{"formula": "wurtzite aluminium nitride", "sg": "P6_3mc", "case": "vacancy–zirconium complex (V_{Al}–Zr_{Al}), most stable configuration of each charge state", "xc": "HSE06", "remark": "not checked against measurements", "ΔE_f (q = -2, E_F = E_VBM) at a hydrostatic volume change ΔV/V_0 = -1.5% [meV]": 208, "ΔE_f (q = -2, E_F = E_VBM) at a hydrostatic volume change ΔV/V_0 = +1.5% [meV]": -217, "formation enthalpy change of the defect in charge state -2 with -2% equibiaxial strain in the (001) plane, Fermi energy at the valence-band edge [meV]": 1213, "formation enthalpy change of the defect in charge state -2 with +2% equibiaxial strain in the (001) plane, Fermi energy at the valence-band edge [meV]": -1295, "ΔE_form (-1% strain, uniaxial stress ∥ [100], q = -2, E_F at VBM, most stable orientation) [meV]": 215, "ΔE_form (+1% strain, uniaxial stress ∥ [100], q = -2, E_F at VBM, most stable orientation) [meV]": -255}
{"formula": "diamond cubic Si", "sg": "Fd-3m", "case": "Au on Si's site, in its lowest form at each charge", "xc": "HSE06", "remark": "the spin is unsure", "change in defect formation energy at -1.5% volumetric strain under hydrostatic deformation, charge state 0 [meV]": 22, "change in defect formation energy at +1.5% volumetric strain under hydrostatic deformation, charge state 0 [meV]": -23, "ΔE_f at -2% biaxial strain in the (001) plane, lowest-energy defect orientation, q = 0 [meV]": -247, "ΔE_f at +2% biaxial strain in the (001) plane, lowest-energy defect orientation, q = 0 [meV]": -282, "formation enthalpy change of the defect in charge state 0 with uniaxial loading along [110] to +1% strain, preferred orientation [meV]": -108}
{"formula": "α-aluminum(III) oxide", "sg": "R-3c", "case": "cobalt interstitial, most stable configuration of each charge state", "xc": "HSE06", "remark": "the supercell may bias an open shell's anisotropy; not checked against measurements", "ΔE_f (q = +2, E_F = E_VBM) at a hydrostatic volume change ΔV/V_0 = -1.5% [meV]": 301, "ΔE_f (q = +2, E_F = E_VBM) at a hydrostatic volume change ΔV/V_0 = +1.5% [meV]": -291, "formation enthalpy change of the defect in charge state +2 with -2% equibiaxial strain in the (001) plane, Fermi energy at the valence-band edge [meV]": 465, "formation enthalpy change of the defect in charge state +2 with +2% equibiaxial strain in the (001) plane, Fermi energy at the valence-band edge [meV]": 15, "ΔE_f (q = +2, E_F = E_VBM) at -1% strain under uniaxial stress along [100] [meV]": 78, "ΔE_f (q = +2, E_F = E_VBM) at +1% strain under uniaxial stress along [100] [meV]": 4}
{"formula": "m-hafnium(IV) oxide", "case": "carbon-for-oxygen substitution, most stable configuration of each charge state", "xc": "HSE06", "remark": "the supercell may bias an open shell's anisotropy; not checked against measurements", "ΔE_f (q = +3, E_F = E_VBM) at a hydrostatic volume change ΔV/V_0 = -1.5% [meV]": -25, "ΔE_f (q = +3, E_F = E_VBM) at a hydrostatic volume change ΔV/V_0 = +1.5% [meV]": -31, "formation enthalpy change of the defect in charge state +3 with -2% equibiaxial strain in the (001) plane, Fermi energy at the valence-band edge [meV]": -54, "formation enthalpy change of the defect in charge state +3 with +2% equibiaxial strain in the (001) plane, Fermi energy at the valence-band edge [meV]": -192, "ΔE_f (q = +3, E_F = E_VBM) at -1% strain under uniaxial stress along [100] [meV]": -57, "ΔE_f (q = +3, E_F = E_VBM) at +1% strain under uniaxial stress along [100] [meV]": 43}
{"formula": "wurtzite gallium mononitride", "case": "vacancy–germanium complex (V_{Ga}–Ge_{Ga}), most stable configuration of each charge state", "xc": "HSE06", "remark": "not checked against measurements", "ΔE_f (q = -1, E_F = E_VBM) at a hydrostatic volume change ΔV/V_0 = -1.5% [meV]": 19, "ΔE_f (q = -1, E_F = E_VBM) at a hydrostatic volume change ΔV/V_0 = +1.5% [meV]": -35, "formation enthalpy change of the defect in charge state -1 with -2% equibiaxial strain in the (001) plane, Fermi energy at the valence-band edge [meV]": 18, "formation enthalpy change of the defect in charge state -1 with +2% equibiaxial strain in the (001) plane, Fermi energy at the valence-band edge [meV]": -269, "ΔE_form (-1% strain, uniaxial stress ∥ [100], q = -1, E_F at VBM, most stable orientation) [meV]": -31, "ΔE_form (+1% strain, uniaxial stress ∥ [100], q = -1, E_F at VBM, most stable orientation) [meV]": -58}
{"formula": "4H-SiC", "sg": "P63mc", "case": "Fe on Si's site, in its lowest form at each charge", "xc": "HSE06", "remark": "not checked against measurements", "change in defect formation energy at -1.5% volumetric strain under hydrostatic deformation, charge state 0 [meV]": 71, "change in defect formation energy at +1.5% volumetric strain under hydrostatic deformation, charge state 0 [meV]": -72, "change in defect formation energy at -2% biaxial strain in the (001) plane for charge state 0 [meV]": 81, "change in defect formation energy at +2% biaxial strain in the (001) plane for charge state 0 [meV]": -129, "formation enthalpy change of the defect in charge state 0 with uniaxial loading along [100] to -1% strain, preferred orientation [meV]": -35, "formation enthalpy change of the defect in charge state 0 with uniaxial loading along [100] to +1% strain, preferred orientation [meV]": -72}
{"formula": "periclase (magnesium monoxide)", "case": "fluorine-for-oxygen substitution, most stable configuration of each charge state", "xc": "HSE06", "remark": "not checked against measurements", "ΔE_f (q = +1, E_F = E_VBM) at a hydrostatic volume change ΔV/V_0 = -1.5% [meV]": 32, "ΔE_f (q = +1, E_F = E_VBM) at a hydrostatic volume change ΔV/V_0 = +1.5% [meV]": -32, "formation enthalpy change of the defect in charge state +1 with -2% equibiaxial strain in the (001) plane, Fermi energy at the valence-band edge [meV]": 104, "formation enthalpy change of the defect in charge state +1 with +2% equibiaxial strain in the (001) plane, Fermi energy at the valence-band edge [meV]": -34, "ΔE_f (q = +1, E_F = E_VBM) at -1% strain under uniaxial stress along [110] [meV]": 46, "ΔE_f (q = +1, E_F = E_VBM) at +1% strain under uniaxial stress along [110] [meV]": 31}
{"formula": "beta-gallium sesquioxide", "sg": "C2/m", "case": "iron-for-gallium substitution, most stable configuration of each charge state", "xc": "HSE06", "remark": "the supercell may bias an open shell's anisotropy; not checked against measurements", "change in defect formation energy at -1.5% volumetric strain under hydrostatic deformation, charge state 0 [meV]": 31, "change in defect formation energy at +1.5% volumetric strain under hydrostatic deformation, charge state 0 [meV]": -30, "change in defect formation energy at -2% biaxial strain in the (001) plane for charge state 0 [meV]": 56, "change in defect formation energy at +2% biaxial strain in the (001) plane for charge state 0 [meV]": -60, "ΔE^f (q = 0, σ ∥ [100], ε = -1%) [meV]": 8, "ΔE^f (q = 0, σ ∥ [100], ε = +1%) [meV]": -8}
{"formula": "β-trisilicon tetranitride", "case": "carbon-for-nitrogen substitution, most stable configuration of each charge state", "xc": "HSE06", "remark": "not checked against measurements", "ΔE_f (q = -1, E_F = E_VBM) at a hydrostatic volume change ΔV/V_0 = -1.5% [meV]": 88, "ΔE_f (q = -1, E_F = E_VBM) at a hydrostatic volume change ΔV/V_0 = +1.5% [meV]": -88, "formation enthalpy change of the defect in charge state -1 with -2% equibiaxial strain in the (001) plane, Fermi energy at the valence-band edge [meV]": 112, "formation enthalpy change of the defect in charge state -1 with +2% equibiaxial strain in the (001) plane, Fermi energy at the valence-band edge [meV]": -126, "ΔE_form (-1% strain, uniaxial stress ∥ [100], q = -1, E_F at VBM, most stable orientation) [meV]": -43, "ΔE_form (+1% strain, uniaxial stress ∥ [100], q = -1, E_F at VBM, most stable orientation) [meV]": -50}
{"formula": "ordered Hf0.5Zr0.5O2", "sg": "Pc", "case": "hydrogen–vacancy complex (H_{i}–V_{O}), ordered phase of the alloy, minimum-energy defect configuration at each q", "xc": "HSE06", "remark": "not checked against measurements", "ΔE_f (q = -3, E_F = E_VBM) at a hydrostatic volume change ΔV/V_0 = -1.5% [meV]": 80, "ΔE_f (q = -3, E_F = E_VBM) at a hydrostatic volume change ΔV/V_0 = +1.5% [meV]": -67, "formation enthalpy change of the defect in charge state -3 with -2% equibiaxial strain in the (001) plane, Fermi energy at the valence-band edge [meV]": -124, "formation enthalpy change of the defect in charge state -3 with +2% equibiaxial strain in the (001) plane, Fermi energy at the valence-band edge [meV]": 76, "ΔE_f (q = -3, E_F = E_VBM) at -1% strain under uniaxial stress along [100] [meV]": -108, "ΔE_f (q = -3, E_F = E_VBM) at +1% strain under uniaxial stress along [100] [meV]": 94}
{"formula": "low quartz (silicon(IV) oxide)", "case": "vacancy–magnesium complex (V_{O}–Mg_{Si}), most stable configuration of each charge state", "xc": "HSE06", "remark": "not checked against measurements", "ΔE_f (q = -2, E_F = E_VBM) at a hydrostatic volume change ΔV/V_0 = -1.5% [meV]": 40, "ΔE_f (q = -2, E_F = E_VBM) at a hydrostatic volume change ΔV/V_0 = +1.5% [meV]": -47, "formation enthalpy change of the defect in charge state -2 with -2% equibiaxial strain in the (001) plane, Fermi energy at the valence-band edge [meV]": 106, "formation enthalpy change of the defect in charge state -2 with +2% equibiaxial strain in the (001) plane, Fermi energy at the valence-band edge [meV]": -161, "ΔE_form (-1% strain, uniaxial stress ∥ [100], q = -2, E_F at VBM, most stable orientation) [meV]": 10, "ΔE_form (+1% strain, uniaxial stress ∥ [100], q = -2, E_F at VBM, most stable orientation) [meV]": -77}
{"formula": "Cu", "sg": "Fm-3m", "case": "Ti on Cu's site", "xc": "PBEsol", "remark": "this method missed its lab check", "change in defect formation energy at -1.5% volumetric strain under hydrostatic deformation [meV]": 78, "change in defect formation energy at +1.5% volumetric strain under hydrostatic deformation [meV]": -74, "E_f(ε) − E_f(0) for biaxial strain ε = -2% in the (111) plane [meV]": 121, "E_f(ε) − E_f(0) for biaxial strain ε = +2% in the (111) plane [meV]": -134, "strain-induced shift in formation energy, uniaxial stress along [100], ε = -1% [meV]": 6, "strain-induced shift in formation energy, uniaxial stress along [100], ε = +1% [meV]": -12}
{"formula": "monoclinic ZrO2", "sg": "P21/c", "case": "Os on Zr's site, in its lowest form at each charge", "xc": "HSE06", "remark": "the supercell may bias an open shell's anisotropy; not checked against measurements", "ΔE_f (q = -1, E_F = E_VBM) at a hydrostatic volume change ΔV/V_0 = -1.5% [meV]": 7, "ΔE_f (q = -1, E_F = E_VBM) at a hydrostatic volume change ΔV/V_0 = +1.5% [meV]": 18, "formation enthalpy change of the defect in charge state -1 with -2% equibiaxial strain in the (001) plane, Fermi energy at the valence-band edge [meV]": -12, "formation enthalpy change of the defect in charge state -1 with +2% equibiaxial strain in the (001) plane, Fermi energy at the valence-band edge [meV]": 32, "ΔE_f (q = -1, E_F = E_VBM) at -1% strain under uniaxial stress along [100] [meV]": 42, "ΔE_f (q = -1, E_F = E_VBM) at +1% strain under uniaxial stress along [100] [meV]": -40}